Computed values

transition-state theory on optB88-vdW//r²SCAN+rVV10 gives tricarbonyl(1,3-cyclohexadiene)ruthenium adsorbed on a full inhibitor layer of trimethoxy(propyl)silane (bound by Si(nPr)(OMe)3 + H* → SiC5H13O2* + CH4O; 2.8 per nm²), less one molecule per cell, on amorphous SiO2 with 4.1 OH/nm² (1.45 nm² cell) (remark: not checked against measurements; one patch of a glass that a learned potential made; the slab has a lower form; with estimated vibrations) an activation energy for molecular desorption from the Arrhenius equation at 250 °C of 0.86 eV, a log10 of the rate constant for non-dissociative desorption in s⁻¹ at 150 °C of 7.8, a log10 of the rate constant for non-dissociative desorption in s⁻¹ at 250 °C of 9.7 and a log10 of the rate constant for non-dissociative desorption in s⁻¹ at 350 °C of 11.1.

transition-state theory on r²SCAN+rVV10 gives TiI4 adsorbed on a-Si3N4 with 4.3 NH2/nm² and 4.3 NH/nm² (1.16 nm² cell) (remark: not checked against measurements; one patch of a glass that a learned potential made; the slab has a lower form) an activation energy for molecular desorption from the Arrhenius equation at 250 °C of 1.17 eV, a log10(ν_des / s⁻¹) for desorption of the intact molecule at 250 °C of 17.9, a log10 of the rate constant for non-dissociative desorption in s⁻¹ at 150 °C of 3.9, a log10 of the rate constant for non-dissociative desorption in s⁻¹ at 250 °C of 6.6, a log10 of the rate constant for non-dissociative desorption in s⁻¹ at 350 °C of 8.4 and a log10 of the rate constant for non-dissociative desorption in s⁻¹ at 450 °C of 9.7.